BLYP run on beta-plumbous fluoride finished: lowest optical phonon frequency at Γ (imaginary shown as negative) = 96.69 cm-1, ε∞ (isotropic average) = 3.159, zero-frequency electronic refractive index (directional average) = 1.778, Δn (ne − no) = 0.000 [experimental value: electronic permittivity 2.9 (fluorite, approximate value), refractive index 1.818 (cubic, single crystal, at 400 nm)]
GFN1-xTB (tight binding) run on orthorhombic GeSi₃ (Cmcm), +3% uniaxial strain along [001] finished: atomic volume = 23 Å3/atom
PET-OMat-S (machine-learned potential) run on Hf3NbSi8 (C222) finished: B0 = 143 GPa
AM05 run on orthorhombic Mn₄Cu₄PAs₃ (Amm2), +2% biaxial strain in the (001) plane (remark: not the ground state) finished: total magnetic moment per atom = 1.0 Bohr magnetons per atom
PBEsol run on CdZnGe4O10 (Amm2) finished: electron band mass = 0.21 m_e
r2SCAN run on rhombohedral Si₅CGe₄ (R3m), +1% uniaxial strain along [1-100] finished: average transverse strain = -0.225 %
PBE run on hexagonal NbTaC₂ (P6̄m2) finished: formation energy = -0.5 eV per atom
PBE run on monoclinic NiCo₅Ru (Cm), +2.4% uniaxial strain along [010] finished: DOS within ~0.2 eV of EF = 1.429 states/eV per atom, degree of spin polarisation around EF = -41.14 %, maximum local spin moment = 1.812 μB, energy relative to the unstrained structure = 4.847 meV per atom, stress along the uniaxial loading direction (positive for tension) = 5.453 GPa
PBE run on orthorhombic Al₆NiEr₃ (Cmcm) finished: formation energy = -0.4 eV per atom
HSE06@PBE run on 1T-hafnium(IV) sulfide (P3̄m1), +1% biaxial strain in the (0001) plane finished: computed Eg = 1.8 eV [experimental value: unstrained HfS2 (P-3m1): band gap 1.9 eV]
PBE run on rhombohedral Al₂GaLuO₆ (R3) finished: B0 = 182 GPa
GFN1-xTB (tight binding) run on Mo4SSe7 (Pm), -0.75% biaxial strain in the (001) plane (remark: doubtful: it relaxed to a cell whose proportions differ from the given one's by over 8%) finished: hole effective mass (harmonic mean over directions) = 1.278 m_e, energy relative to the unstrained structure = 1.081 meV per atom, mean in-plane stress σ∥ (positive = tensile) = -1.177 GPa
PBEsol run on orthorhombic Al₂KRbCl₈ (Cmmm) finished: calculated density = 2.472 g/cc, average nearest-neighbor distance = 2.507 Å, cell length a = 9.024 Å, lattice constant b = 9.025 Å, c lattice constant = 7.624 Å, average first-shell bond length around the Cl site = 2.323 Å
PET-OMAD-S (machine-learned potential) run on orthorhombic Ti₄SiAl₃ (Cmmm) finished: B0 = 117 GPa
PBEsol run on L11 CuNi (R3̄m), at 2 GPa finished: electronic density of states at the Fermi level N(EF) = 0.772 states/eV per atom, mean Fermi velocity ⟨vF⟩ = 3.921 10⁵ m/s
r2SCAN+rVV10 run on monoclinic SnGeSi₂O₈ (C2), +0.8% uniaxial strain along [100] finished: electron band mass = 0.54 m_e
PBE run on cubic TiHfSr₂O₆ (Fm3̄m), +2.4% biaxial strain in the (001) plane finished: calculated density = 6.016 g/cc, average nearest-neighbor distance = 2.174 Å, shortest O–neighbor distance in the first coordination shell = 1.935 Å, longest O bond length in the first coordination shell = 2.116 Å, out-of-plane strain normal to (001) = -1.213 %
MACE-MPA-0 (machine-learned potential) run on tetragonal GaScLa₂O₆ (P4/mmm) finished: formation energy = -3.1 eV per atom
r2SCAN run on Mn3WO6 (P-1) finished: total magnetic moment per atom = 0.0 Bohr magnetons per atom
PBE run on trigonal Nb₂HfCN₂ (P3m1) (remark: doubtful: it includes the strain energy of another functional's geometry) finished: formation energy = -1.1 eV per atom
HSE06@PBE run on SnZnS2 (P-6m2) finished: computed Eg = 2.0 eV
PBE run on orthorhombic Ni₃Pt₃Pd₂ (Pmmm), on the lattice of Fe2Pt3Ni3 finished: DOS within ~0.2 eV of EF = 1.550 states/eV per atom, degree of spin polarisation around EF = -38.84 %, maximum local spin moment = 0.683 μB
PBEsol run on orthorhombic TeSiO₄ (Cmmm), on the lattice of TeGeO4 finished: average nearest-neighbor distance = 1.918 Å, mean distance between the silicon site and the 6 closest atoms = 1.892 Å
PBE run on monoclinic W₂F₅ (C2/c), on the lattice of Cr2F5 (remark: doubtful: a missing or small moment may come from starting with too little spin, or none) finished: DOS within ~0.4 eV of EF = 0.884 states/eV per atom
PBEsol run on Li2ScTaRh4 (R-3m) (remark: doubtful: it includes the strain energy of another functional's geometry) finished: formation energy = -0.5 eV per atom
PBE run on cubic AlNiMnTa (F4̄3m) finished: lowest optical phonon frequency at Γ (imaginary shown as negative) = 194.2 cm-1
PBE+D3 run on CdF2, sheet finished: ionization energy = 8.8 eV
PBE+D3(BJ) run on hexagonal GeSSe (P6₃mc) finished: calculated density = 4.885 g/cc, average nearest-neighbor distance = 2.481 Å, cell length a = 3.505 Å, c lattice constant = 11.74 Å, mean distance between the germanium site and the 6 closest atoms = 2.495 Å [experimental value: GeSSe (α): density 4 g/cm³]
PBEsol run on YAlN2 (R-3m) (remark: without LO-TO splitting) finished: highest phonon wavenumber at q = 0 (without LO–TO splitting) = 671 cm-1
PBE0 run on orthorhombic NaBBr₄ (Cmcm) finished: computed Eg = 6.2 eV
LAK run on tetragonal Ti₂HfSr₃O₉ (P4/mmm) finished: hole effective mass (harmonic mean over directions) = 1.293 m_e
PBEsol run on BeCd3Zn2S6 (P3m1) finished: static relative permittivity = 10